First-principles data

The titanium-oxygen pair (Ti_{Al}–O_{N}) in wurtzite AlN (P6_3mc, #186) (charge -1, spin 3/2, about C1 symmetry, nucleus: Al with 4 N at 1.87 to 1.90 Å, 5.3 Å from the atom with the most spin) was studied in DD-PBE0 on HSE06 geometries, where its quadrupole coupling constant CQ(²⁷Al) equals 2.57 MHz and its N↑ − N↓ in the atom's Voronoi cell equals 0.009 electrons.